compound	symmetry	case	theory	remark	result
orthorhombic In4NP3	Pmm2	neutral antisite P on the N sublattice, 32-atom supercell, referenced to the pure elements	PET-OMat-S (machine-learned potential)	-	formation energy -0.95 eV
Ga6N5As	Cm	neutral Ga vacancy (site 2 of 6), 24-atom cell	r²SCAN+SOC	doubtful: a label or description may not fit the structure that was computed	density of states within about 0.4 eV of the Fermi level 0.192 states/eV per atom
tetragonal Fr5CuO2Po	P4/mmm	Cl incorporated on the Po sublattice, sublattice concentration 1/4	HSE06	-	calculated widest gap near the Fermi level 0.938 eV; net spin moment of the cell 1 μB; largest spin moment on one atom 0.052 μB
monoclinic intermetallic Cu6Pd2Sn3	C2/m	-	r2SCAN	-	mean distance from Pd to its 12 nearest neighbours 2.758 Å; mean distance from Cu to its 12 nearest neighbours 2.756 Å
hexagonal intermetallic Ti5In	P-62m	neutral antisite In on the Ti sublattice (next to 2 In and 10 Ti), 36-atom simulation cell, In-rich chemical potentials	r²SCAN+SOC	doubtful: it includes the strain energy of another functional's geometry	formation energy -0.53 eV
trigonal ordered Ga0.875Al0.125N	P3m1	-	r2SCAN	-	lattice constant a 3.173 Å; lattice constant c 20.64 Å
monoclinic CoPt4Ni3Si8 (cobalt platinum nickel silicide)	Pm	neutral Pt-site vacancy (site 1 of 4), 32-atom supercell, referenced to the pure elements	vdW-DF2	doubtful: it includes the strain energy of another functional's geometry	formation energy 0.47 eV
tetragonal NiAl (nickel monoaluminide)	I4_1/amd	Au incorporated on the Ni sublattice, sublattice concentration 1/18	r2SCAN	-	lattice constant a 3.499 Å; lattice constant c 7.911 Å; mean distance from the doped site to its 12 nearest neighbours 2.653 Å; change in volume per atom 1.950 %
NiAs-type vanadium monosulfide	-	-	vdW-DF2	-	density of states within about 0.4 eV of the Fermi level 1.057 states/eV per atom
rhombohedral ordered W0.6Mo0.4	R-3m	(0001) surface, slab thickness = 9.1 Å	PBEsol	-	surface energy 3.81 J/m²
monoclinic intermetallic CaCu2Au2Al8	C2/m	-	MACE-MPA-0 (machine-learned potential)	-	shear modulus (Hill average) 44.25 GPa; Young's modulus (Hill average) 116.0 GPa; highest zone-centre vibration of the computed cell 354.4 cm⁻¹; Poisson's ratio (Hill average) 0.310; longitudinal speed of sound in a polycrystal 5.186 km/s; transverse speed of sound in a polycrystal 2.720 km/s
LiB6C	Amm2	Mg substituting for Li, 1 in 8	MGGAC	doubtful	net spin moment of the cell 0.247 μB; largest spin moment on one atom 0.037 μB
Sr4Cu4SbAs3	I4mm	-	SevenNet-l3i5 (machine-learned potential)	-	volume 23.6 Å³ per atom
triclinic ordered AgGe2As1.5P1.5	P1	-	r2SCAN	-	mean distance from As to its 4 nearest neighbours 2.478 Å
monoclinic Sr2N2F	C2/c	(010) surface, slab thickness = 6.3 Å	PBEsol	-	work function 2.17 eV
orthorhombic AgNi2GaF8 (silver nickel gallium fluoride)	Cmmm	(100) surface, slab thickness = 10.0 Å	PBEsol	-	surface energy 0.46 J/m²